{"formula": "PbPtSr", "sg": "P-6m2", "xc": "MACE-MPA-0 (machine-learned potential)", "ΘD (elastic) [K]": 139.1}
{"formula": "FeLuSi", "sg": "P-62m", "xc": "PET-OMat-S (machine-learned potential)", "ΘD (elastic) [K]": 337.6}
{"formula": "Ga3AlNP3", "sg": "Amm2", "xc": "GFN1-xTB (tight binding)", "ΘD (elastic) [K]": 395.0}
{"formula": "Y3Li2SrS6", "sg": "C2/m", "xc": "HSE06 hybrid DFT", "ΘD (elastic) [K]": 377.0}
{"formula": "Ga2In3PSb4", "sg": "Imm2", "xc": "PET-MAD-S 1.6 (machine-learned potential)", "ΘD (elastic) [K]": 227.9}
{"formula": "BeRbAs", "sg": "P63/mmc", "xc": "r2SCAN meta-GGA", "ΘD (elastic) [K]": 324.1}
{"formula": "In6Al2P2Sb5As", "sg": "Cm", "xc": "PET-OMAD-S (machine-learned potential)", "ΘD (elastic) [K]": 224.3}
{"formula": "PdAu5Ag4", "sg": "P2/m", "xc": "DFT (PBEsol)", "ΘD (elastic) [K]": 204.9}
{"formula": "B3AlP3As", "sg": "Pmm2", "xc": "PET-OMat-S (machine-learned potential)", "ΘD (elastic) [K]": 689.2}
{"formula": "Hf3AlP", "sg": "Cmcm", "xc": "DFT (PBEsol)", "ΘD (elastic) [K]": 285.6}
{"formula": "Ga2BPAs2", "sg": "Imm2", "xc": "PET-OMAD-S (machine-learned potential)", "ΘD (elastic) [K]": 411.5}
{"formula": "Cu2Ta", "sg": "I4/mmm", "xc": "r2SCAN meta-GGA", "ΘD (elastic) [K]": 277.8}